Relaxed structures from a DFT study of these cases:
- an O vacancy with added NH near the interface of amorphous SiO2 on amorphous InGaZnO4 (model 2)
- an O vacancy near the interface of amorphous SiO2 on amorphous InGaZnO4 (model 2)

They can include metastable forms and reference structures, such as a clean host or a free molecule. Learned potentials proposed many of the starting structures, and made any amorphous part.

A periodic cell (Ga20HIn20NO149Si35Zn20, charge +6), relaxed in HSE06:
246
Lattice="11 0 0 0 11 0 0 0 26.7144" pbc="T T T"
O 10.259 8.318 0.041
O 1.961 6.778 0.052
O 7.142 3.175 0.214
O 5.996 0.94 0.369
Zn 4.898 10.399 0.36
Zn 10.087 3.097 0.477
Zn 3.6 7.689 0.639
O 7.21 6.635 0.68
H 1.138 4.495 0.949
N 10.263 7.707 1.064
O 6.268 8.94 1.062
O 8.731 10.969 1.211
O 0.727 3.78 1.448
Zn 7.568 1.58 1.503
Ga 1.813 10.434 1.51
Zn 2.181 2.349 1.552
Zn 1.123 6.989 1.702
O 3.638 10.73 1.825
O 4.363 6.672 1.925
O 9.413 8.039 1.958
O 9.122 2.694 2.118
O 1.262 8.858 2.282
O 1.147 0.912 2.454
In 7.75 9.739 2.496
O 3.345 3.26 2.692
In 6.212 6.818 2.711
Zn 10.229 1.325 3.013
O 1.71 5.923 3.132
O 6.181 4.844 3.176
In 3.707 5.221 3.218
O 6.572 1.994 3.269
O 9.48 5.275 3.445
In 7.885 3.826 3.462
In 0.433 4.374 3.546
Ga 4.364 10.361 3.488
Zn 4.718 2.372 3.597
Ga 9.348 7.06 3.707
O 7.69 7.914 3.784
O 6.206 10.242 3.815
O 8.844 0.151 3.961
Ga 1.426 8.664 4.136
O 3.349 8.972 4.065
O 0.122 2.49 4.425
O 3.868 0.815 4.561
Zn 1.762 1.14 4.567
O 4.861 6.716 4.618
O 10.741 7.697 4.621
Ga 7.382 1.123 4.702
O 0.889 10.289 4.93
O 8.348 2.734 5.191
O 3.855 4.197 5.197
Zn 6.958 9.035 5.442
Zn 9.992 10.624 5.477
O 0.935 4.732 5.648
Ga 3.861 8.016 5.596
Ga 5.009 5.413 5.939
O 1.975 7.924 5.894
In 10.026 3.387 6.174
O 6.438 1.074 6.307
Ga 2.41 3.825 6.331
O 5.169 9.204 6.293
O 2.268 1.982 6.39
O 6.576 4.666 6.406
In 0.291 6.584 6.434
O 8.473 9.874 6.424
In 4.447 0.291 6.583
O 9.469 5.396 6.611
Ga 1.184 9.693 6.763
O 4.249 6.69 7.136
O 7.506 7.559 7.052
O 10.96 0.155 7.175
Ga 7.804 5.745 7.244
Zn 6.661 2.874 7.302
O 2.771 10.278 7.386
O 10.9 8.498 7.484
Zn 7.968 0.319 7.736
Ga 1.024 1.498 7.733
Zn 5.715 7.933 7.812
O 0.06 3.072 7.879
Ga 8.947 8.601 7.86
O 2.949 4.352 8.001
O 8.269 2.172 8.178
O 1.019 6.102 8.484
O 4.678 0.693 8.644
Ga 2.998 6.26 8.55
Zn 3.534 2.703 8.94
O 5.602 3.222 8.907
O 7.247 5.521 9.017
O 9.609 7.231 9.092
O 8.261 9.855 9.083
Zn 0.408 4.421 9.212
O 2.425 8.021 9.184
O 1.938 1.48 9.3
Ga 0.51 7.835 9.275
In 3.622 9.856 9.284
O 5.362 8.687 9.449
Ga 8.794 2.583 9.898
Ga 5.709 4.748 9.923
O 4.27 5.972 9.916
Ga 8.688 5.982 10.081
O 10.135 1.361 10.203
O 9.55 4.326 10.307
In 5.524 1.478 10.424
Zn 9.678 10.485 10.37
O 0.143 9.166 10.561
Ga 0.838 1.849 10.718
In 6.948 8.931 10.739
O 4.036 2.9 10.851
O 1.144 3.707 10.973
O 7.479 2.12 11.14
O 3.399 10.623 11.16
O 8.093 7.105 11.379
Ga 4.085 6.981 11.484
O 6.036 10.739 11.455
O 6.191 4.864 11.681
Ga 2.868 3.85 11.813
O 8.6 9.739 11.873
In 1.591 9.956 11.88
O 0.009 6.458 12.137
Zn 10.633 4.593 12.164
O 5.565 7.91 12.197
O 2.891 8.192 12.204
O 0.964 0.965 12.277
O 3.207 5.591 12.403
In 9.727 8.065 12.528
Zn 7.005 3.393 12.663
In 7.492 0.356 12.815
In 4.417 9.753 12.868
In 6.907 6.34 13.036
Zn 1.59 6.988 13.146
O 2.632 3.331 13.527
O 8.236 4.646 13.548
O 0.482 8.875 13.495
O 6.208 1.967 13.637
O 10.489 3.473 13.751
O 9.106 0.701 13.932
O 2.555 10.338 13.9
In 1.024 2.014 14.059
O 8.43 7.393 14.062
O 5.773 10.573 14.202
In 3.509 4.97 14.46
O 5.375 6.084 14.514
Si 9.254 4.044 14.693
Si 1.267 9.759 14.666
Si 5.674 1.059 14.897
O 2.184 6.478 15.038
O 0.268 10.985 15.058
Si 9.62 10.937 15.232
O 4.188 1.455 15.355
O 9.034 9.452 15.358
O 8.423 2.953 15.511
Si 8.279 8.052 15.55
O 4.095 8.094 15.687
O 9.848 5.08 15.779
Si 5.384 7.122 15.81
O 6.679 8.057 15.811
O 1.715 2.418 15.871
O 1.556 8.867 15.95
O 6.691 1.137 16.144
Si 2.586 7.645 16.136
Si 3.23 2.341 16.303
O 3.947 3.904 16.254
O 9.287 0.716 16.585
Si 8.097 1.8 16.597
O 8.941 7.26 16.758
O 5.186 6.123 17.058
Si 9.438 5.787 17.191
Si 4.718 4.658 17.546
O 2.591 7.24 17.67
O 3.28 1.894 17.827
O 5.974 3.775 17.927
O 8.26 5.004 17.96
O 8.095 2.366 18.084
O 10.669 5.971 18.195
O 0.865 0.686 18.327
Si 7.458 3.749 18.576
O 3.639 4.717 18.709
Si 2.08 1.651 18.881
O 9.931 9.671 18.971
Si 2.602 7.726 19.223
O 1.413 3.034 19.372
O 2.932 9.29 19.373
Si 10.873 10.944 19.378
Si 10.88 6.394 19.749
O 1.183 7.322 19.848
O 2.862 0.876 20.072
O 9.941 1.034 20.149
O 3.7 6.917 20.075
O 7.396 3.714 20.172
Si 3.752 5.319 20.215
O 9.682 7.337 20.314
Si 9.266 8.896 20.263
O 7.643 8.991 20.322
O 0.849 10.326 20.522
Si 2.44 10.37 20.478
O 0.049 5.006 20.588
Si 1.21 3.879 20.729
O 5.17 4.972 20.804
O 2.578 4.668 21.097
O 5.438 9.948 21.272
Si 6.493 4.309 21.357
O 7.663 0.474 21.453
Si 9.285 0.485 21.524
Si 7.03 9.961 21.471
O 9.614 9.855 21.582
O 0.939 2.798 21.905
O 7.337 5.524 21.989
O 2.951 10.072 21.974
O 6.016 3.128 22.361
Si 4.445 10.265 22.488
O 9.862 1.382 22.756
O 4.78 0.754 22.987
O 7.218 9.48 23.028
Si 0.236 2.125 23.16
Si 8.089 5.961 23.314
Si 5.215 2.224 23.394
O 8.732 7.44 23.394
O 9.363 4.972 23.484
O 4.618 9.235 23.734
O 3.816 2.893 23.961
Si 8.321 8.868 24.005
O 1.121 1.042 24.052
O 0.129 3.313 24.286
O 9.53 9.86 24.378
O 7.063 5.757 24.544
O 3.006 7.189 24.465
Si 10.481 4.749 24.581
O 0.587 5.931 24.628
O 6.201 2.101 24.692
Si 4.096 8.314 24.889
Si 2.039 6.168 25.27
Si 3.312 3.247 25.428
O 2.669 4.692 25.505
O 7.654 8.636 25.532
Si 1.058 1.097 25.655
O 5.278 7.488 25.722
O 9.753 4.656 26.079
O 10.559 1.517 26.188
O 2.239 2.157 26.178
Si 5.932 2.32 26.246
In 7.696 4.986 26.222
O 3.614 9.231 26.178
In 9.669 10.577 26.184
O 4.546 3.134 26.474
Si 6.635 7.907 26.52
O 1.186 10.689 26.485

A periodic cell (Ga20HIn20NO149Si35Zn20, charge +5, net moment 1 μB), relaxed in HSE06:
246
Lattice="11 0 0 0 11 0 0 0 26.7144" pbc="T T T"
O 7.168 3.173 0.116
O 1.769 6.775 0.134
O 5.935 0.996 0.377
Zn 4.906 10.421 0.442
Zn 10.048 3.124 0.476
O 10.26 8.815 0.63
O 7.124 6.639 0.677
H 1.106 4.566 0.946
Zn 3.165 7.876 1.037
O 6.267 8.977 1.106
O 8.649 0.165 1.202
O 0.7 3.839 1.435
Zn 7.48 1.692 1.535
Zn 2.167 2.404 1.545
N 9.39 8.435 1.488
Ga 1.854 10.502 1.498
Zn 0.648 7.086 1.585
O 4.34 6.696 1.843
O 9.731 7.18 1.931
O 3.658 10.87 1.889
O 9.086 2.8 2.143
O 1.552 8.8 2.195
O 1.126 0.944 2.441
In 7.834 9.761 2.453
In 6.188 6.839 2.657
O 3.231 3.358 2.758
Zn 10.184 1.379 2.967
O 1.595 6.087 3.076
O 6.201 4.891 3.227
In 3.586 5.348 3.164
O 6.507 2.066 3.324
In 0.483 4.402 3.528
Ga 4.42 10.454 3.512
In 7.864 3.832 3.574
Zn 4.661 2.567 3.747
Ga 9.342 6.977 3.784
O 7.704 7.891 3.77
O 6.284 10.323 3.829
O 8.87 0.171 3.947
O 9.504 5.161 3.855
Ga 1.498 8.591 4.076
O 3.432 9.035 4.088
O 0.136 2.506 4.4
Zn 1.754 1.134 4.531
O 3.891 0.877 4.598
O 4.788 6.701 4.576
Ga 7.332 1.061 4.665
O 10.723 7.747 4.653
O 0.934 10.242 4.861
O 3.929 4.128 5.189
O 8.32 2.67 5.272
Zn 7.018 9.009 5.4
Zn 10.025 10.586 5.409
O 1.019 4.739 5.633
Ga 3.899 8.034 5.599
O 2.016 7.89 5.846
Ga 5.054 5.404 5.871
In 10.057 3.418 6.09
O 6.45 1.027 6.323
Ga 2.463 3.796 6.316
O 5.241 9.179 6.285
O 2.257 1.965 6.381
O 6.62 4.672 6.381
In 0.322 6.577 6.405
O 8.522 9.844 6.405
In 4.469 0.269 6.576
Ga 1.216 9.672 6.697
O 9.543 5.37 6.752
O 7.554 7.535 7.048
O 10.996 0.119 7.114
O 4.292 6.659 7.119
Zn 6.719 2.856 7.253
Ga 7.843 5.727 7.251
O 2.821 10.195 7.343
O 10.954 8.482 7.484
Zn 7.979 0.284 7.693
Ga 0.997 1.493 7.701
Zn 5.759 7.909 7.796
Ga 8.994 8.585 7.839
O 0.013 3.042 7.852
O 2.967 4.313 8.001
O 8.23 2.106 8.236
O 1.059 6.087 8.467
Ga 3.031 6.228 8.526
O 4.646 0.701 8.641
Zn 3.544 2.646 8.912
O 5.642 3.21 8.886
O 7.26 5.524 9.02
O 9.648 7.232 9.108
O 8.282 9.825 9.067
Zn 0.414 4.402 9.15
O 2.462 7.989 9.207
O 1.923 1.441 9.268
Ga 0.547 7.819 9.26
In 3.632 9.836 9.267
O 5.382 8.682 9.424
Ga 8.806 2.564 9.907
Ga 5.729 4.734 9.904
O 4.289 5.953 9.905
Ga 8.714 5.975 10.068
O 10.142 1.34 10.21
O 9.559 4.312 10.306
Zn 9.689 10.463 10.347
In 5.573 1.487 10.377
O 0.156 9.147 10.556
Ga 0.849 1.832 10.693
In 6.962 8.928 10.715
O 4.044 2.871 10.824
O 1.155 3.691 10.942
O 3.4 10.593 11.147
O 7.5 2.113 11.172
O 8.1 7.093 11.367
O 6.043 10.741 11.43
Ga 4.08 6.972 11.462
O 6.186 4.849 11.675
Ga 2.881 3.834 11.779
O 8.604 9.735 11.863
In 1.594 9.938 11.869
Zn 10.646 4.572 12.129
O 0.008 6.44 12.143
O 5.566 7.903 12.174
O 2.896 8.175 12.214
O 0.975 0.954 12.259
O 3.208 5.574 12.382
In 9.73 8.055 12.505
Zn 6.995 3.39 12.672
In 7.493 0.363 12.794
In 4.422 9.746 12.846
In 6.903 6.336 13.013
Zn 1.591 6.97 13.136
O 2.64 3.312 13.497
O 0.476 8.866 13.485
O 6.194 1.966 13.644
O 8.222 4.645 13.558
O 10.483 3.473 13.737
O 9.098 0.697 13.929
O 2.552 10.33 13.892
In 1.019 2.007 14.028
O 8.423 7.395 14.043
O 5.766 10.568 14.191
In 3.507 4.949 14.438
O 5.368 6.069 14.497
Si 9.252 4.04 14.687
Si 1.261 9.75 14.652
Si 5.665 1.048 14.896
O 2.183 6.456 15.028
O 0.26 10.972 15.051
Si 9.612 10.931 15.226
O 4.179 1.435 15.373
O 9.019 9.45 15.356
O 8.425 2.944 15.506
Si 8.269 8.045 15.532
O 4.088 8.078 15.68
O 1.697 2.416 15.841
O 9.847 5.068 15.782
Si 5.376 7.104 15.795
O 6.668 8.041 15.798
O 1.549 8.851 15.933
O 6.686 1.129 16.141
Si 2.578 7.628 16.122
O 3.927 3.886 16.25
Si 3.203 2.325 16.299
O 9.279 0.709 16.581
Si 8.091 1.795 16.593
O 8.931 7.252 16.739
O 5.178 6.102 17.042
Si 9.416 5.78 17.186
Si 4.7 4.642 17.538
O 2.573 7.23 17.658
O 3.205 1.874 17.822
O 5.951 3.752 17.924
O 8.223 5.001 17.935
O 8.084 2.365 18.079
O 10.627 5.968 18.212
O 0.759 0.707 18.343
Si 7.437 3.745 18.573
O 3.623 4.713 18.7
Si 2 1.651 18.879
O 9.806 9.69 19.017
Si 2.573 7.73 19.208
O 1.367 3.051 19.365
O 2.908 9.294 19.353
Si 10.785 10.945 19.404
Si 10.848 6.409 19.76
O 1.147 7.344 19.826
O 2.778 0.87 20.067
O 3.662 6.918 20.064
O 9.881 1.029 20.215
O 7.382 3.729 20.167
Si 3.738 5.323 20.205
O 9.652 7.345 20.337
Si 9.205 8.898 20.336
O 7.586 8.963 20.472
O 0.794 10.278 20.484
Si 2.384 10.355 20.466
O 0.041 5.029 20.602
Si 1.189 3.889 20.732
O 5.173 5.011 20.773
O 2.574 4.655 21.087
Si 6.493 4.356 21.354
O 5.393 9.89 21.455
O 7.625 0.442 21.577
Si 9.251 0.474 21.605
O 9.599 9.849 21.643
Si 6.983 9.928 21.636
O 0.907 2.806 21.899
O 7.351 5.574 21.96
O 2.878 10.052 21.961
O 6.003 3.198 22.374
Si 4.326 10.333 22.569
O 4.61 0.891 22.845
O 9.855 1.391 22.806
Si 0.231 2.15 23.181
O 7.196 9.466 23.189
Si 8.09 5.974 23.313
Si 5.142 2.293 23.364
O 8.742 7.449 23.444
O 9.37 4.987 23.453
O 3.788 3.024 23.956
O 4.403 9.498 23.956
O 1.149 1.093 24.058
Si 8.366 8.869 24.108
O 0.131 3.348 24.29
O 9.571 9.88 24.427
O 7.05 5.712 24.511
Si 10.474 4.784 24.573
O 0.578 5.965 24.607
O 2.952 7.299 24.597
O 6.107 2.034 24.652
Si 4.041 8.409 25.054
Si 1.982 6.242 25.344
Si 3.318 3.356 25.441
O 2.67 4.79 25.558
O 5.361 7.638 25.617
Si 1.099 1.159 25.664
O 7.778 8.628 25.653
O 9.741 4.686 26.064
O 10.602 1.546 26.221
O 2.255 2.255 26.181
Si 5.914 2.337 26.205
In 7.688 5.036 26.231
In 9.687 10.606 26.252
O 3.58 9.208 26.413
O 4.577 3.23 26.451
Si 6.627 7.965 26.548
O 1.315 10.768 26.468

A periodic cell (Ga20HIn20NO149Si35Zn20, charge +4, net moment 2 μB), relaxed in HSE06:
246
Lattice="11 0 0 0 11 0 0 0 26.7144" pbc="T T T"
O 1.638 6.823 0.148
O 9.598 7.258 0.105
O 7.065 3.146 0.234
O 5.917 0.897 0.286
Zn 4.883 10.323 0.34
Zn 10.034 2.944 0.491
O 6.923 6.444 0.5
N 9.983 8.209 0.77
Zn 3.152 7.804 0.921
O 6.138 8.822 0.939
O 8.569 10.872 1.037
H 0.896 4.606 1.067
Zn 7.491 1.468 1.455
O 0.558 3.816 1.506
Ga 1.859 10.577 1.523
Zn 2.079 2.497 1.597
Zn 0.532 7.271 1.678
O 4.163 6.546 1.818
O 3.669 10.825 1.802
O 9.086 2.51 2.107
O 1.524 8.904 2.26
In 7.734 9.607 2.352
O 1.121 0.977 2.492
In 6.059 6.748 2.476
O 3.146 3.434 2.8
O 1.31 6.13 3.002
O 7.837 7.689 2.982
O 6.467 2.005 3.208
Zn 10.155 1.315 3.273
In 3.269 5.441 3.328
In 7.901 3.633 3.441
Ga 4.45 10.528 3.444
O 6.319 4.915 3.451
In 0.336 4.407 3.639
O 9.369 5.119 3.666
O 6.262 10.33 3.693
Zn 4.632 2.61 3.762
O 8.833 10.924 3.858
Ga 1.74 8.817 4.105
O 3.566 9.113 4.165
Ga 8.795 6.754 4.277
O 3.813 0.893 4.525
O 4.67 6.678 4.462
Ga 7.237 0.884 4.564
Zn 1.753 1.263 4.556
O 0.102 2.53 4.552
O 10.25 7.732 4.814
O 0.82 10.249 4.921
Zn 9.845 9.671 4.967
O 8.377 2.429 5.082
O 4.173 4.089 5.122
Ga 5.668 5.29 5.214
O 7.346 6.796 5.443
O 1.375 4.905 5.47
O 1.99 7.805 5.635
Ga 3.923 7.938 5.666
Zn 7.038 8.703 5.99
O 6.3 1.076 6.157
In 9.753 3.263 6.333
Ga 2.698 3.877 6.256
In 0.374 6.583 6.343
O 2.366 2.026 6.38
O 5.212 9.155 6.426
In 4.435 0.229 6.532
O 6.701 4.492 6.473
O 8.646 9.703 6.51
O 9.563 5.373 6.677
Ga 1.022 9.919 6.785
Ga 7.8 5.837 7.147
O 4.233 6.752 7.121
Zn 6.664 2.684 7.239
O 10.916 0.35 7.284
O 2.721 10.204 7.338
O 0.051 8.545 7.563
Zn 8.905 0.341 7.688
Ga 1.098 1.674 7.702
O 0.14 3.217 7.817
O 7.512 7.603 7.849
O 8.486 2.232 8.035
O 3.029 4.279 8.012
Zn 5.558 7.788 8.062
Ga 9.11 8.581 8.083
O 1.173 6.156 8.379
Ga 3.113 6.164 8.469
O 4.646 0.662 8.618
Zn 3.637 2.651 8.905
O 5.737 3.082 8.928
O 7.442 5.266 8.993
Zn 0.489 4.529 9.15
O 9.863 7.232 9.247
O 8.499 9.966 9.176
O 1.992 1.496 9.276
Ga 0.707 7.859 9.306
In 3.587 9.909 9.273
O 2.601 7.941 9.403
O 5.252 8.633 9.707
Ga 8.857 2.66 9.836
O 4.457 5.942 9.803
Ga 5.851 4.672 9.868
Ga 8.767 5.982 10.029
O 10.204 1.446 10.184
O 9.671 4.349 10.328
In 5.567 1.44 10.392
O 0.331 9.284 10.53
Zn 9.838 10.562 10.496
Ga 0.911 1.946 10.67
In 7.068 8.963 10.708
O 4.109 2.916 10.831
O 1.248 3.795 10.914
O 7.57 2.131 11.085
Ga 4.191 7.205 11.199
O 3.514 10.751 11.156
O 8.163 7.117 11.335
O 6.151 10.753 11.448
Ga 2.984 3.983 11.716
O 6.266 4.858 11.651
O 8.703 9.752 11.923
In 1.707 10.065 11.886
Zn 10.734 4.642 12.108
O 0.111 6.508 12.135
O 1.01 1.057 12.237
O 5.67 7.95 12.208
O 3.032 8.319 12.184
O 3.32 5.741 12.255
In 9.801 8.062 12.535
Zn 7.102 3.412 12.595
In 7.578 0.402 12.793
In 4.521 9.79 12.837
In 6.932 6.367 12.975
Zn 1.743 7.063 13.014
O 2.688 3.471 13.444
O 0.558 8.942 13.465
O 6.304 2.012 13.61
O 8.258 4.679 13.559
O 10.542 3.551 13.718
O 9.162 0.746 13.944
O 2.615 10.428 13.904
In 1.097 2.114 13.979
O 8.466 7.405 14.049
O 5.797 10.644 14.207
In 3.591 5.089 14.342
O 5.447 6.13 14.535
Si 1.323 9.822 14.643
Si 9.3 4.084 14.669
Si 5.729 1.139 14.87
O 2.237 6.554 14.949
O 0.32 0.033 15.059
Si 9.681 10.962 15.227
O 4.265 1.632 15.323
O 9.107 9.467 15.335
O 8.527 2.96 15.502
Si 8.317 8.083 15.523
O 4.131 8.155 15.68
O 1.731 2.483 15.804
O 9.866 5.114 15.78
Si 5.428 7.194 15.805
O 6.717 8.136 15.796
O 1.603 8.925 15.931
O 6.742 1.176 16.124
Si 2.615 7.685 16.078
O 3.851 4.063 16.248
Si 3.241 2.461 16.254
O 9.318 0.708 16.596
Si 8.153 1.819 16.578
O 8.935 7.284 16.754
O 5.201 6.235 17.084
Si 9.45 5.817 17.186
O 6.084 3.813 17.504
Si 4.783 4.725 17.472
O 2.567 7.217 17.602
O 3.253 1.958 17.764
O 8.304 5.04 18.016
O 8.135 2.401 18.067
O 10.695 6.012 18.171
O 0.807 0.756 18.281
Si 7.406 3.774 18.448
Si 2.052 1.698 18.814
O 3.959 4.647 18.826
O 9.857 9.723 18.952
Si 2.587 7.745 19.141
O 1.411 3.088 19.324
O 2.922 9.313 19.262
Si 10.83 10.986 19.334
Si 10.88 6.428 19.728
O 1.187 7.354 19.817
O 2.841 0.897 19.982
O 6.96 3.709 19.972
O 3.703 6.958 19.976
O 9.924 1.06 20.157
Si 3.802 5.387 20.265
O 9.679 7.375 20.274
Si 9.243 8.93 20.265
O 7.622 9.018 20.394
O 0.84 10.329 20.417
Si 2.431 10.385 20.38
O 0.035 5.035 20.564
Si 1.204 3.911 20.697
O 2.557 4.726 21.033
O 5.097 5.224 21.157
Si 6.388 4.314 21.34
O 5.441 9.98 21.415
O 7.685 0.479 21.528
Si 9.307 0.486 21.545
O 9.651 9.865 21.576
Si 7.035 9.971 21.58
O 7.524 5.34 21.821
O 0.959 2.805 21.861
O 2.919 10.079 21.873
O 5.904 3.099 22.299
Si 4.347 10.313 22.541
O 9.928 1.363 22.761
O 4.599 0.83 23.012
Si 0.31 2.104 23.141
O 7.277 9.473 23.109
Si 8.128 5.831 23.209
O 8.694 7.339 23.304
Si 5.09 2.293 23.408
O 9.411 4.865 23.428
O 4.387 9.34 23.83
O 1.192 1.02 24.033
O 3.724 3.014 23.997
Si 8.355 8.734 24.042
O 0.223 3.273 24.276
O 7.038 5.561 24.359
O 2.793 7.242 24.547
O 9.635 9.608 24.463
Si 10.465 4.653 24.586
O 6.104 2.184 24.675
O 0.494 5.886 24.662
Si 3.941 8.308 24.949
Si 1.882 6.208 25.397
Si 3.233 3.323 25.49
O 5.207 7.451 25.491
O 7.623 8.466 25.498
Si 1.034 1.106 25.638
O 2.612 4.772 25.644
O 9.677 4.458 26.024
O 10.507 1.414 26.12
In 7.651 4.893 26.098
O 2.152 2.213 26.202
Si 5.851 2.313 26.251
O 3.523 9.15 26.296
In 9.849 10.317 26.292
Si 6.489 7.796 26.396
O 4.472 3.133 26.513
O 1.215 10.702 26.491

A periodic cell (Ga20HIn20NO149Si35Zn20, charge +4), relaxed in HSE06:
246
Lattice="11 0 0 0 11 0 0 0 26.7144" pbc="T T T"
O 7.112 3.18 0.12
O 1.701 6.663 0.177
O 5.794 1.04 0.401
Zn 10.078 3.19 0.54
Zn 4.87 10.402 0.481
O 7.079 6.624 0.628
O 10.115 9.14 0.689
Zn 0.362 7.725 0.892
H 1.066 4.801 0.996
O 8.427 0.29 1.132
Zn 3.117 7.826 1.135
O 6.204 8.966 1.117
N 9.039 8.465 1.316
O 0.727 4.032 1.485
Ga 1.866 10.566 1.542
Zn 7.372 1.798 1.596
Zn 2.142 2.53 1.567
O 4.388 6.671 1.821
O 9.673 7.299 1.85
O 3.665 10.893 1.945
O 1.58 8.814 2.099
O 9.065 2.861 2.158
O 1.141 1.033 2.45
In 7.864 9.816 2.456
In 6.244 6.876 2.615
O 3.22 3.408 2.841
Zn 10.202 1.508 3.022
O 6.233 4.921 3.206
In 3.704 5.374 3.216
O 6.5 2.118 3.393
O 1.808 6.302 3.386
Ga 4.439 10.399 3.529
In 7.905 3.899 3.628
In 0.59 4.596 3.57
Ga 9.387 7.037 3.672
Zn 4.636 2.535 3.812
O 9.572 5.217 3.849
O 7.698 7.827 3.835
O 6.314 10.334 3.848
O 8.917 0.237 3.94
Ga 1.546 8.287 3.957
O 3.479 8.922 4.025
O 0.2 2.622 4.375
Zn 1.751 1.08 4.51
O 3.904 0.821 4.62
O 4.843 6.659 4.634
Ga 7.371 1.082 4.676
O 10.734 7.737 4.665
O 0.999 10.136 4.76
O 8.361 2.693 5.301
O 4.024 4.038 5.313
Zn 10.088 10.461 5.302
Zn 7.052 8.973 5.377
Ga 3.922 8.004 5.585
O 1.075 4.742 5.708
Ga 5.111 5.376 5.923
O 2.059 7.87 5.894
In 10.135 3.426 6.074
O 6.489 1.017 6.336
Ga 2.504 3.748 6.338
O 5.263 9.147 6.276
O 2.255 1.929 6.366
O 6.689 4.658 6.395
In 0.332 6.583 6.415
O 8.564 9.822 6.376
In 4.515 0.234 6.571
Ga 1.278 9.617 6.59
O 9.594 5.352 6.778
O 0.033 0.062 7.021
O 7.586 7.525 7.072
O 4.327 6.611 7.169
Zn 6.763 2.845 7.258
Ga 7.899 5.724 7.26
O 2.843 10.194 7.332
O 10.983 8.477 7.49
Zn 8.044 0.264 7.658
Ga 1.003 1.417 7.672
Zn 5.793 7.906 7.793
Ga 9.033 8.576 7.823
O 0.005 2.965 7.875
O 2.845 4.228 8.105
O 8.202 2.056 8.303
O 1.121 6.114 8.466
Ga 3.055 6.29 8.549
O 4.662 0.707 8.642
Zn 3.571 2.553 8.923
O 5.642 3.223 8.882
Zn 0.865 4.273 8.985
O 7.286 5.526 9.025
O 9.678 7.213 9.117
O 8.309 9.802 9.057
O 1.915 1.366 9.257
Ga 0.557 7.819 9.26
O 2.478 8.015 9.264
In 3.635 9.85 9.26
O 5.391 8.691 9.411
Ga 8.835 2.559 9.935
Ga 5.761 4.747 9.894
O 4.295 5.943 9.92
Ga 8.758 5.942 10.073
O 10.148 1.309 10.236
Zn 9.691 10.441 10.349
In 5.637 1.482 10.358
O 9.482 4.271 10.43
O 0.146 9.113 10.593
Ga 0.859 1.795 10.684
In 6.975 8.91 10.7
O 4.051 2.785 10.841
O 1.202 3.655 10.91
O 7.521 2.078 11.208
O 3.399 10.563 11.156
O 8.112 7.079 11.358
O 6.049 10.721 11.428
Ga 4.083 6.953 11.481
O 6.174 4.833 11.68
Ga 2.915 3.789 11.779
O 8.604 9.72 11.867
In 1.601 9.91 11.878
Zn 10.651 4.538 12.07
O 0.016 6.411 12.178
O 5.575 7.888 12.171
O 0.99 0.936 12.263
O 2.905 8.147 12.257
O 3.22 5.539 12.383
In 9.744 8.037 12.483
Zn 7.003 3.378 12.67
In 7.501 0.352 12.788
In 4.435 9.737 12.838
In 6.916 6.324 13
Zn 1.587 6.947 13.157
O 2.653 3.288 13.503
O 0.478 8.852 13.5
O 8.201 4.633 13.589
O 6.201 1.958 13.66
O 10.487 3.466 13.725
O 9.098 0.674 13.944
O 2.559 10.317 13.903
In 1.018 1.999 14.022
O 8.43 7.39 14.037
O 5.771 10.553 14.196
In 3.517 4.932 14.432
O 5.372 6.061 14.495
Si 9.26 4.025 14.682
Si 1.268 9.737 14.659
Si 5.673 1.033 14.9
O 2.195 6.435 15.048
O 0.266 10.957 15.065
Si 9.618 10.912 15.239
O 4.188 1.414 15.389
O 9.028 9.431 15.38
O 8.451 2.923 15.515
Si 8.274 8.027 15.528
O 4.095 8.065 15.699
O 1.699 2.395 15.84
O 9.86 5.046 15.786
Si 5.381 7.088 15.794
O 6.674 8.025 15.8
O 1.556 8.836 15.941
O 6.693 1.114 16.148
Si 2.584 7.614 16.134
O 3.929 3.869 16.25
Si 3.204 2.309 16.299
O 9.285 0.689 16.596
Si 8.1 1.778 16.597
O 8.928 7.226 16.737
O 5.184 6.083 17.041
Si 9.416 5.757 17.184
Si 4.696 4.628 17.539
O 2.572 7.227 17.674
O 3.2 1.869 17.827
O 5.943 3.738 17.94
O 8.222 4.979 17.935
O 8.079 2.349 18.085
O 10.622 5.95 18.216
O 0.758 0.692 18.343
Si 7.433 3.728 18.58
O 3.608 4.708 18.691
Si 1.993 1.64 18.881
O 9.811 9.674 19.001
Si 2.56 7.721 19.224
O 1.351 3.038 19.367
O 2.897 9.283 19.379
Si 10.779 10.933 19.4
Si 10.833 6.398 19.764
O 1.129 7.336 19.833
O 2.771 0.863 20.071
O 3.643 6.901 20.08
O 9.864 1.016 20.198
O 7.381 3.717 20.175
Si 3.725 5.304 20.203
O 9.629 7.335 20.325
Si 9.182 8.891 20.311
O 7.559 8.97 20.412
O 0.782 10.278 20.492
Si 2.373 10.352 20.486
O 0.031 5.019 20.608
Si 1.174 3.871 20.739
O 5.164 4.985 20.754
O 2.564 4.633 21.085
Si 6.485 4.351 21.357
O 5.342 9.874 21.419
O 7.597 0.436 21.531
Si 9.223 0.465 21.588
O 9.568 9.839 21.619
Si 6.937 9.927 21.577
O 0.892 2.786 21.901
O 7.333 5.588 21.938
O 2.855 10.061 21.985
O 5.993 3.199 22.382
Si 4.316 10.316 22.583
O 4.643 0.87 22.828
O 9.826 1.391 22.783
O 7.136 9.452 23.118
Si 0.201 2.145 23.189
Si 8.061 5.987 23.303
Si 5.134 2.28 23.367
O 9.356 5.016 23.425
O 8.699 7.468 23.453
O 3.754 2.975 23.936
O 4.377 9.499 23.978
O 1.101 1.104 24.092
Si 8.296 8.903 24.078
O 0.089 3.362 24.269
O 9.466 9.962 24.378
O 7.02 5.677 24.48
Si 10.434 4.794 24.566
O 0.529 5.989 24.614
O 2.879 7.354 24.622
O 6.087 2.037 24.662
Si 4.019 8.413 25.095
Si 1.948 6.25 25.336
Si 3.287 3.377 25.408
O 2.687 4.831 25.438
O 5.344 7.628 25.605
O 7.676 8.707 25.597
Si 1.083 1.181 25.706
O 9.7 4.682 26.047
O 2.195 2.349 26.185
Si 5.853 2.352 26.213
In 7.642 5.027 26.221
In 9.445 10.735 26.202
O 10.592 1.567 26.279
O 4.543 3.295 26.417
O 3.554 9.161 26.468
O 1.434 10.832 26.492
Si 6.607 7.989 26.554
